First-principles data

slab model of the orthorhombic Pca21 Hf0.5Zr0.5O2 (001) surface (free-standing, 6 cation layers), polar axis ∥ c, Hf–Zr alternating planes, 1×2 cell, 2(OH⁻ on +P face + H⁺ on −P face), 1 Ca on Hf and 1 V_O per 53 Å² cell, dopants at the −P surface, in its outermost cation layer
functional: r²SCAN+rVV10
remark: not checked against measurements
mean change on doping in the bond vectors of cation layer 1 (counted from the polarization's positive face): 0.00 Å
mean change on doping in the bond vectors of cation layer 2 (counted from the polarization's positive face): 0.01 Å
mean change on doping in the bond vectors of cation layer 3 (counted from the polarization's positive face): 0.02 Å
mean change on doping in the bond vectors of cation layer 4 (counted from the polarization's positive face): 0.06 Å
mean change on doping in the bond vectors of cation layer 5 (counted from the polarization's positive face): 0.27 Å
mean change on doping in the bond vectors of cation layer 6 (counted from the polarization's positive face): 0.64 Å